DFT results

1. strontium copper phosphide SrCu2P2 [P4/nmm]: r2SCAN volume 16.8 Å³/atom
2. Ba3Ca2As4 [C2/m]: r2SCAN+rVV10 volume 32.3 Å³/atom
3. LiPuF6 [R-3]: r2SCAN+U volume 13.8 Å³/atom
4. La4Br5Cl [C2/m]: r2SCAN+rVV10 volume 30.8 Å³/atom
5. K2NdYS4 [P2/m]: r2SCAN+rVV10 volume 26.5 Å³/atom
6. rubidium cadmium bromide Rb3Cd2Br7 [I4/mmm]: r2SCAN+rVV10 volume 34.2 Å³/atom
7. V3CSb [Cmcm]: r2SCAN volume 13.7 Å³/atom
8. potassium rhenium oxide K2ReO4 [C2/m]: r2SCAN volume 18.2 Å³/atom